Simulation summary

- bare cubic TaN(100), distorted, surface Ta atom (bonded to H and 5 N; 0.5 Å below the adsorbate-free surface's top heavy atom) beside reacted H2S (split into SH (on Ta) and H (on Ta)), coverage 0.65 per nm²: PBEsol ΔSCF on r2SCAN+rVV10 geometries (remark: its lab check passed, but had no case like this; the thin slab distorts; the surface is metastable, as it has a lower form; the slab is probably too thin, so it may be 0.4 eV off; its calibration, in a metal, may not carry over; other products may be lower) tantalum 4f7/2 electron binding energy below the Fermi level after calibration against a single experimental peak 23.60 eV